{"compound": "Cd2Au2O7", "space_group": "Imma", "method": "DFT (r2SCAN)", "formation energy [eV/atom]": -0.46}
{"compound": "La3N2F2", "space_group": "R-3m", "method": "r2SCAN+D4", "formation energy [eV/atom]": -2.64}
{"compound": "Pb15MoS16", "space_group": "I4/mmm", "method": "r2SCAN+rVV10", "formation energy [eV/atom]": -0.61}
{"compound": "CrNb10VAsTe15", "space_group": "Pm", "method": "DFT (r2SCAN)", "formation energy [eV/atom]": -0.54}